{"compound": "amorphous InGaZnO4 (cooled at 270 K/ps)", "system": "O atom (bonded to 2 Ga and 1 Zn; 3.32 Å from the defect) at an O vacancy holding two H (charge +2; as one H on metal and a hydroxyl; the missing O was bonded to 2 In and 2 Ga; nearest metals Ga at 1.8 Å, In at 2.0 Å, Ga at 2.4 Å, In at 2.6 Å and In at 3.7 Å)", "method": "r2SCAN", "remark": "such values missed their lab check; a learned potential made the glass", "NQCC C_Q for ¹⁷O [MHz]": 5.13, "EFG asymmetry parameter η": 0.60}
{"compound": "OH-terminated a-SiO2, 4.1 OH/nm²", "system": "etch step (*O)2SiF(OH) + HF(g) + H2O(g) → (*O)SiF2(OH) + *OH + H2O(g) (HF breaking the Si-O back bond, with H2O as the proton's relay), site with one Si atom initially bonded to one F (1.59 Å) and three O (1.59, 1.61, 1.63 Å), 1.45 nm² surface cell", "method": "ωB97M-V//r2SCAN+rVV10", "remark": "r2SCAN+rVV10 missed its lab check on barriers; one patch of a glass that a learned potential made; one site of one small amorphous model; the reference surface relaxed to a lower form; the surface is metastable, as it has a lower form", "forward barrier measured from an intermediate [eV]": 0.35, "transition state energy with respect to the separated reactants [eV]": -0.82, "reverse barrier height referenced to an intermediate [eV]": 0.30}